{"formula": "Li9NS3", "sg": "Pm-3m, No. 221", "xc": "r²SCAN", "mean atoms-in-molecules (AIM) charge on Li [e]": 0.87, "mean atoms-in-molecules (AIM) charge on N [e]": -2.47, "mean atoms-in-molecules (AIM) charge on S [e]": -1.78}
{"formula": "KBa3NpS6", "sg": "R-3c, No. 167", "xc": "r²SCAN+rVV10", "mean atoms-in-molecules (AIM) charge on K [e]": 0.79, "mean atoms-in-molecules (AIM) charge on Ba [e]": 1.50, "mean atoms-in-molecules (AIM) charge on Np [e]": 2.00, "mean atoms-in-molecules (AIM) charge on S [e]": -1.21}
{"formula": "Ba3ScIn4", "sg": "P4/mmm", "xc": "r²SCAN", "mean atoms-in-molecules (AIM) charge on Ba [e]": 1.07, "mean atoms-in-molecules (AIM) charge on Sc [e]": 1.38, "mean atoms-in-molecules (AIM) charge on In [e]": -1.15}
{"formula": "Rb2ZnSi3O8", "sg": "P1, No. 1", "xc": "r²SCAN", "mean atoms-in-molecules (AIM) charge on Rb [e]": 0.89, "mean atoms-in-molecules (AIM) charge on Zn [e]": 1.36, "mean atoms-in-molecules (AIM) charge on Si [e]": 3.33, "mean atoms-in-molecules (AIM) charge on O [e]": -1.64}